HSE06+BSE gives Hg2PCl2 (C2/m) a 589 nm refractive index with excitonic contributions included of 2.887.

HSE06+BSE gives MgLa2SiO6 (R-3) a 589 nm refractive index with excitonic contributions included of 2.143.